Computed values

* amorphous Ga-Zn oxide (Ga:Zn = 1:5), O atom (of those within 4 Å) whose 1s level changes most at an O vacancy (charge +2): LAK ΔSCF on r2SCAN geometries (remark: not checked against measurements; a learned potential made the glass; without the cell's charged background, about 0.2 eV higher per unit of positive charge; some sites include a lasting rearrangement of the glass) O 1s BE shift vs. the defect-free film's O mean (average of 8 sites) 0.46 eV, shift in O 1s core-electron binding energy (ΔCEBE) from the O average of the film without defects, minimum of 8 sites -0.86 eV, highest of 8 site-resolved oxygen 1s binding-energy shifts, with the oxygen mean in the defect-free film taken as zero 1.29 eV
* vitreous SiO2, reaction Si-O + H2 → Si-H + H-O of one molecule with one Si-O bond, site-averaged over 3 representative bonds: rev-vdW-DF2 on r2SCAN+rVV10 geometries (remark: the same calculation in r2SCAN+rVV10 missed its lab check on reaction energies; a learned potential made the glass) reaction energy ΔE referenced to the isolated molecule and the bare glass, negative if favorable 1.48 eV
* a-Si3N4 with an areal density of 4.3 per nm² for NH2 and 4.3 per nm² for NH, reaction N-H* + MoO2Cl2 → N-MoO2Cl* + HCl at a full inhibitor layer of benzotriazole (bound by benzotriazole + NH2* → C6H4N3* + NH3; 3.4 per nm²), 1.16 nm² supercell: optB88-vdW//r2SCAN+rVV10 (remark: not checked against measurements; its edge-sharing tetrahedra may be unusually reactive; one patch of a glass that a learned potential made; other bonds change too; the by-product is still bonded; the slab has a lower form) ΔE_rxn from separated reactants to the byproduct-bound intermediate -0.32 eV
* Al6Re in Cmcm, no. 63, structure optimized with r2SCAN, axes chosen so that c > a > b: LAK resistivity–mean free path product for transport along a, constant-λ approximation 50.4 ×10⁻¹⁶ Ω m², product of bulk resistivity and electron mean free path for current along b, with constant mean free path 26.5 ×10⁻¹⁶ Ω m², ρ₀λ product along c (constant mean free path approximation) 21.7 ×10⁻¹⁶ Ω m², resistivity times electron mean free path (same λ for all states, from the directional mean of the conductivity) 28.9 ×10⁻¹⁶ Ω m²
* decomposition of surface-bound MoO2F to surface-bound MoOF and oxygen adatom on Mo(111): r2SCAN+rVV10//rev-vdW-DF2 (remark: this method puts whole depositions too far uphill) reaction energy with each species adsorbed separately 0.51 eV
* 3-layer stack of α-In2Se3 (fourfold side down) in AbBcA CbBaC AbBcA stacking, stacking listed bottom to top, anions in uppercase: DFT (LDA) (remark: not checked against measurements; rough, as the gap is nearly or fully closed) ⟨φ⟩_2 − ⟨φ⟩_1 (layer averages of the electrostatic potential at the atoms, numbered from the lowest layer) -703.2 mV, ⟨φ⟩_3 − ⟨φ⟩_2 (layer averages of the electrostatic potential at the atoms, numbered from the lowest layer) -663.9 mV
* monoclinic As2Se3 in P21/c, H on Se's site, on the 4e site with 2 As neighbours at a mean 2.41 Å, in the growth that favours it most, with chemical potentials relative to the elements of -0.71 eV for H and -0.23 eV for Se: r2SCAN+rVV10 with HSE06 band edges (remark: not checked against measurements) defect formation energy at the valence band maximum (q = +1) 0.82 eV, defect formation energy at the valence band maximum (q = 0) 1.67 eV, defect formation energy at the valence band maximum (q = -1) 2.73 eV, defect formation energy E^f for a mid-gap Fermi level 1.67 eV
* a-SiO2/a-InGaZnO4 stack, Si atom (bonded to 4 O at 1.60 to 1.65 Å; 2.3 Å from the defect's centre; 0.3 Å into the amorphous InGaZnO4 from the interface) at interstitial H (charge +1; 1.8 Å into the amorphous SiO2 from the interface) in a stack: r2SCAN ΔSCF on HSE06 geometries (remark: atoms' shifts narrowly missed their lab check; one small model of the interface; includes a wider rearrangement of the stack; the frozen core made Si's shifts 12% too large in test molecules) defect-induced shift in the Si 2p binding energy of the same atom 1.28 eV
* orthorhombic antipolar HfO2 (space group No. 61, Pbca) containing aluminum on 6.25% of its cation sites and charge-balancing oxygen vacancies on 1.56% of its O sites, +3% biaxial strain relative to the polar phase's (111) plane, lowest-energy orientation for this phase, one Hf30Al2O63 SQS cell: HSE06 on r2SCAN+rVV10 geometries (remark: not checked against measurements) energy relative to the monoclinic film 49.4 meV per formula unit
* amorphous-phase InGaZnO4, O atom (bonded to 3 In, 1 Ga and 1 Zn; 3.89 Å from the defect) at interstitial H (charge +1; as a hydroxyl; nearest metals Zn at 2.2 Å, Ga at 2.4 Å, In at 2.7 Å, Ga at 2.8 Å and In at 2.9 Å): DFT-r2SCAN (remark: not checked against measurements; a learned potential made the glass; without the cell's charged background, about 0.2 eV higher per unit of positive charge; with the core hole its sign may differ) O 1s BE shift (initial state only) vs. mean O BE of the defect-free film 0.24 eV, O 1s binding energy shift in the initial-state approximation, relative to the same atom without the defect 0.15 eV
* amorphous In-Ga-Zn oxide (In:Ga:Zn = 3:1:2), In atom (bonded to 5 O at 2.02 to 2.31 Å), defect-free, quenched sample 3: r2SCAN with semicore states (remark: such values missed their lab check, which had only other elements; a learned potential made the glass) ¹¹⁵In NMR quadrupolar coupling parameter C_Q -125 MHz
* BN* + * → B* + N* on Ru(0001), with * a surface site: r2SCAN+rVV10//rev-vdW-DF2 (remark: the same calculation in rev-vdW-DF2 missed its lab check) Ea from the adsorbed reactant 1.06 eV
* amorphous In-Zn oxide (In:Zn = 1:2), Zn atom (bonded to 4 O; 3.13 Å from the defect) at interstitial H (charge -1; as H on metal; nearest metals Zn at 1.7 Å, Zn at 1.8 Å, In at 2.1 Å, Zn at 3.1 Å and Zn at 3.7 Å): DFT-r2SCAN (remark: such values missed their lab check; a learned potential made the glass; usually not the lowest form at this charge) ⁶⁷Zn quadrupolar coupling constant C_Q 29.5 MHz, EFG tensor asymmetry 0.03
* Fd-3m Si_(1−x)B_x with x = 1.56% (7.7×10²⁰ substitutional B atoms per cm³), host at its undoped r2SCAN lattice constants, with an ordered array of neutral impurities: DFT-r2SCAN (remark: the same calculation in HSE06 missed its lab check) SOC correction to m*_opt for the undoped host with rigid bands filled to the same hole density 2 %
* Mg-substituted wurtzite ZnO (58.3% cation-site substitution), zero stress, one Mg28Zn20O48 special quasirandom structure (SQS): r2SCAN+rVV10 volume per cation 23.43 Å^3, unit-cell c/a ratio 1.574, internal parameter u averaged over the cell 0.3867
* interstitial H in amorphous In-Ga-Zn oxide (In:Ga:Zn = 1:3:2), 168-atom sample no. 7: DD-PBE0 + transition-state theory with r2SCAN prefactors (remark: a learned potential made the glass; the activation energy is too high, to judge by measurements) activation energy of the defect's diffusivity at charge +1, 100 to 400 °C 1.06 eV, log10 of the diffusion pre-exponential factor D0 in cm²/s, charge state +1, 100 to 400 °C -1.9